DFT results

Compound, Space group, System, Functional, Remark, Average electron effective mass [m₀]
MgHgZn2Te4, "P3m1, no. 156", -, revTPSS, -, 0.08
NaInBr4, "I-4, no. 82", -, LDA, -, 0.50
SrCaNI, "P6_3mc, no. 186", -, PBEsol, -, 0.64
Ga2Al4P5As, "P3m1, no. 156", -, r2SCAN+D3(BJ), -, 0.34
BaMgBiBr, "R-3m, no. 166", -, LDA, -, 0.18
CaMgSe2, "R3m, no. 160", -, r²SCAN, -, 0.80
BaSr3Mg2Sb4, "Cm, no. 8", -, r²SCAN, -, 0.34
BaTeF6, Fm-3m, -, WC, -, 1.34
Sr2LuBiO6, "Fm-3m, no. 225", -, LDA, -, 0.29
SnZrGe2O7, C2, -, PBEsol, doubtful, 1.13
Cs2CdCl3I, "I4mm, no. 107", -, TASK, -, 0.60
K3Na3Sb2AsH3, R3, -, r²SCAN, -, 0.27
Al7PAs4Sb2, R3m, -, r²SCAN, -, 0.35
ScIn3O4Cl2Br2, "Fmm2, no. 42", -, r2SCAN+D3(BJ), -, 0.37
MgZnCd5Te7, "Cm, no. 8", -, r²SCAN, -, 0.11
ordered Hg0.25Zn0.75Te, "P3m1, no. 156", -, LDA, -, 0.06
BaZrN2, "I-42d, no. 122", -, r²SCAN, -, 0.88
Cs2AgRhH6, "P-3m1, no. 164", -, r²SCAN, doubtful, 1.33
RbKMg2Sb2, "P4mm, no. 99", -, r²SCAN, -, 0.29
Cu4TiTe4, I-42m, -, PBEsol, -, 0.80
barium aluminum tantalate, "Fm-3m, no. 225", -, HSE06, -, 0.84
HfSi2GeO8, "Cmmm, no. 65", -, PBEsol, -, 0.42
Na2Mg2SbAs, "P4/nmm, no. 129", "SL with (m, n) = (2, 2)", r²SCAN, -, 0.18
TaMnCoAl, F-43m, -, mTASK, -, 1.01
LaLuNb2S8, "I-4, no. 82", -, r²SCAN, -, 1.35
SbScO3, "R3m, no. 160", -, vdW-DF-cx, -, 0.55
KRbI2O6, "Pm, no. 6", -, mBEEF, -, 0.54
Sr2SnO3Se, "Ama2, no. 40", -, r²SCAN, -, 0.36
Y3TaSe7, Cmcm, -, r²SCAN, doubtful, 0.50
Al3InSi2S2, "C2, no. 5", -, LDA, -, 0.42
K2Ca2I5Br, "Amm2, no. 38", -, r²SCAN, -, 0.66
Cs2ThSnS4, "P2/m, no. 10", -, vdW-DF-cx, -, 0.68